According to r²SCAN, the La₃SbO₃(20-3) surface [C2/m] (remark: may be polar) has a γ_surf of 0.86 J/m².

At the r²SCAN level, the Ag₁₆CdZn₇Si₈Se₃₂(101) surface [I-4] shows a γ_surf of 0.31 J/m².

According to RPBE, the Mn₃Co₄Ge(116) surface [I4/mmm] has a γ_surf of 2.05 J/m².

According to r²SCAN, the W₂MnB₂(221) surface [P4/mbm] has a γ_surf of 3.41 J/m².

In the lab, SiC (phase not stated) shows a mean surface energy of 2.8 J/m² (ceramic). According to r²SCAN, the 27R-SiC(01-12) surface (remark: may be polar) has a γ_surf of 3.28 J/m².

At the r²SCAN level, the Er₃PdSn₃(20-1) surface [C2/m] shows a γ_surf of 0.87 J/m².

According to r²SCAN, the (20-1) surface of RbAlTi3O8 [Cm] has a γ_surf of 0.59 J/m².

At the r²SCAN+rVV10 level, the (-112) surface of Sb16Se21S3 [P-1] shows a γ_surf of 0.28 J/m².

According to r²SCAN+rVV10, the BaIn₂Te₄(310) surface [I422] has a γ_surf of 0.45 J/m².

At the r²SCAN level, the Hf₆ZrTi(21-32) surface [P-6m2] shows a γ_surf of 2.11 J/m².

According to r²SCAN, the Zr₈O₂N₃(20-1) surface [C2/m] has a γ_surf of 1.69 J/m².

According to r²SCAN, the MoGa₂(301) surface [Fddd] has a γ_surf of 1.58 J/m².

At the r²SCAN level, the Li₃BiSiO₅(010) surface [Pna2₁] shows a γ_surf of 0.33 J/m².

According to r²SCAN, the kappa-phase Hf₉W₄Co(11-20) surface (no spin) has a γ_surf of 2.41 J/m².

At the r²SCAN level, the La₂TlIn(103) surface [P4/mmm] shows a γ_surf of 0.89 J/m².

According to r²SCAN, the BaPtZn(11-24) surface [P6₃/mmc] has a γ_surf of 0.67 J/m².